Computed values

## Co5Te6, (10-11) thin film, around 11 angstroms thick, outermost tellurium swapped out for selenium
PBEsol results
D(E) averaged from about 0.2 eV below to about 0.2 eV above E_F: 0.843 states/eV per atom

## tetragonal Co2PtNi2 in I4/mmm
EAM (force field) results
lowest optical-branch frequency at the BZ center (negative for an imaginary mode): 87.69 cm^-1

## tetragonal Ta4VC5 in I4/mmm, point defect O(C) (next to 6 Ta), 1 in every 25 substituted
r2SCAN results
remark: doubtful: the cells may differ in a second way, such as a distortion that only some of them made, so their differences needn't come from the stated change
substitutional energy: -2.54 eV

## MnAl5 in P-62m
r2SCAN results
lattice parameter a: 4.661 angstrom
c-axis lattice parameter: 4.479 angstrom
crystallographic density D_x: 3.741 g/cm3
mean NN distance: 2.620 angstrom
smallest interatomic separation: 2.552 angstrom

## GaBP₂ in P3m1, No. 156, boron-site zinc (site 2 of 2), substitution level 1/8
MS0 results
computed largest spacing between adjacent energy levels near the Fermi level: 0.924 eV
computed gap between the highest occupied and lowest unoccupied levels: 0.000 eV

## rhombohedral BaHf4S8 in R-3m, neutral point defect V(Hf) (site 2 of 2), 26-atom supercell, referenced to the pure elements
MS-PBEl results
remark: doubtful: it includes the strain energy of another functional's geometry
E_f: 5.36 eV

## trigonal B3N2As in P3m1, neutral point defect B(As) (site 2 of 2), 48-atom supercell, referenced to the pure elements
r2SCAN results
remark: doubtful
E_f: -3.47 eV

## orthorhombic Mo2CoNi2Si4 in Imm2
PET-OMat-S (machine-learned potential) results
G_Hill: 49.46 GPa
E_Hill: 135.3 GPa
highest Gamma-point phonon wavenumber of the calculated cell: 363.5 cm^-1
VRH Poisson's ratio: 0.367
longitudinal acoustic velocity (polycrystalline average): 6.138 km/s
polycrystalline transverse sound velocity: 2.810 km/s

## Sc3CoAl3Sn2 in P-62m, (10-10) surface, 18.0 Å film
r2SCAN results
specific surface energy: 1.08 J/m²

## tetragonal Mn2Pd3 in I4/mmm, point defect Pt(Pd) (next to 5 Mn and 9 Pd), doped with 6.67% platinum
r2SCAN results
remark: not the ground state; doubtful: the cells may differ in a second way, such as a distortion that only some of them made, so their differences needn't come from the stated change
lattice parameter a: 3.004 angstrom
c-axis lattice parameter: 16.65 angstrom
average distance from the impurity site to the 14 nearest atoms: 2.895 angstrom
volumetric strain based on volume per atom: -0.091 %

## NaRhS2 in P-3m1, (11-20) surface, 9.0 Å film
GW (G0W0@r2SCAN) results
computed minimum direct band gap: 1.318 eV

## Cu4HfZrTe6 in Cm
MACE-MPA-0 (machine-learned potential) results
K_0: 31 GPa

## monoclinic Ga2Te2BrI in Cm, neutral point defect V(Br), 36-site supercell
rVV10 results
total magnetic moment per cell: 1 μB
largest atomic spin magnetic moment: 0.216 μB

## SrCa2Al, (110) thin film, ~8 Å thick, indexed on the ordered crystal's axes
PBEsol+D3 results
work function: 2.94 eV

## tetragonal LaYAgAl (110) surface in P4mm, 7.6 Å thick layer
r2SCAN+SOC results
specific surface energy: 1.02 J/m²

## triclinic BaCu2Sb2Se6 (010) surface in P-1, 13.6 Å thick layer
PBEsol results
computed minimum direct band gap: 0.575 eV

## rhombohedral Ag6TeO6 in R-3
MACE-MPA-0 (machine-learned potential) results
average volume per atom: 15.3 Å^3/atom

## tetragonal Sc3Se (110) surface in I-4, 7.8 Å thick layer
PBEsol results
D(E) averaged from about 0.2 eV below to about 0.2 eV above E_F: 1.358 states/eV per atom

## monoclinic IrPd3Ni4Si8 in Cm, neutral point defect Pd(i), 32-site supercell
r2SCAN results
max. displacement of host atoms: 2.374 angstrom

## triclinic BaPtBi3 in P1, point defect La(Ba), 1 in every 6 substituted
HSE06 results
D(E) averaged from about 0.4 eV below to about 0.4 eV above E_F: 0.403 states/eV per atom

## orthorhombic Ta2MoN3 in Pmc21
PBEsol results
K_0: 321 GPa

## hexagonal Sc2SbSe in P-6m2
PET-OMat-S (machine-learned potential) results
G_Hill: 38.88 GPa
E_Hill: 98.60 GPa
elastic stiffness coefficient c11: 102.6 GPa
elastic stiffness coefficient c12: 37.04 GPa
elastic stiffness coefficient c13: 60.90 GPa
elastic stiffness coefficient c33: 132.1 GPa

## tetragonal MgCdZn2O4 in I-42m, neutral point defect V(Mg), 32-site supercell
r2SCAN results
computed largest spacing between adjacent energy levels near the Fermi level: 0.983 eV
computed gap between the highest occupied and lowest unoccupied levels: 0.000 eV

## orthorhombic Hf6TiMoC6N2 in Imm2
PET-OMat-S (machine-learned potential) results
G_Hill: 170.4 GPa
E_Hill: 415.2 GPa
highest Gamma-point phonon wavenumber of the calculated cell: 695.0 cm^-1
VRH Poisson's ratio: 0.218
longitudinal acoustic velocity (polycrystalline average): 6.384 km/s
polycrystalline transverse sound velocity: 3.832 km/s